Computed values

We ran r2SCAN+rVV10 on the reaction Hf-O + H2 → Hf-H + H-O of one molecule with one Hf-O bond in glassy La2Hf2O7 (at one 1.98 Å bond picked for a low transition state, with the attacked Hf bonded to 6 O, and the leaving O to 1 Hf and 2 La at angles of 106° and 128° to the bond, with the molecule beside it, before it reacts) (remark: a learned potential made the glass) and found that its Hf–O distance (attacked atom to leaving atom) is 1.97 Å, its Hf···H separation of the attacked centre and the guest molecule's attacking atom is 3.91 Å, its H(attacking)–H(transferred) distance is 0.76 Å and its distance between the leaving-group oxygen and the transferring hydrogen is 2.53 Å.